DFT results

| Formula | Space group | Functional | Volume [Å³ per atom] |
|---|---|---|---|
| Rb5AuI4 | I4/mmm | DFT (LDA) | 43.7 |
| tetragonal AgCuZnGeTe4 | I-4 | DFT-r2SCAN | 28.9 |
| orthorhombic CGe7 | Pmm2 | DFT-PBEsol | 19.7 |
| tetragonal Rh3Pd | I4/mmm | CHGNet 0.3.0 (machine-learned potential) | 14.5 |